DFT results

LaRhGa [Amm2]; PBEsol; bulk elastic modulus: 89 GPa
Cd2HgS2Te [Imm2]; LDA; bulk elastic modulus: 57 GPa
Sr2CdO3 [P-3m1]; PET-OMAD-S (machine-learned potential); bulk elastic modulus: 108 GPa
MoFe8 [I4/mmm]; PBEsol (remark: doubtful); bulk elastic modulus: 226 GPa